Computed values

## Cu3AsS4 in P-43m
TM results
density of states within about 0.2 eV of the Fermi level: 0.294 states/eV per atom

## ε-NbN, at 1.5 GPa
HSE06 hybrid DFT results
density of states within about 0.2 eV of the Fermi level: 0.400 states/eV per atom

## Hf5Al in P-62m
HSE06 hybrid DFT results
density of states within about 0.2 eV of the Fermi level: 0.451 states/eV per atom

## RuNi4Al5 in P4/mmm, +1.5% uniaxial strain along [001], other dimensions held
OFR2 results
density of states within about 0.2 eV of the Fermi level: 0.454 states/eV per atom